First-principles data

When molybdenum substituted for silicon at the coincidence interface between silicon-terminated CoSi2(111) and nitrogen-terminated WC-structured TaN(0001) (0.86 nm² of interface per solute atom, surface cell ratio 7:12, relative rotation 10.9°, residual TaN strain -2.2% / -2.2%) is calculated with DFT-r2SCAN (remark: not checked against measurements; an idealized interface, with no sites tried inside the TaN; a lower structure may exist; the clean interface may be only metastable; the conductor would break within itself first; the fracture surfaces are metastable), the bulk-to-surface segregation energy (substitutional in CoSi2 to the TaN fracture face, negative when the surface is preferred) is -0.61 eV.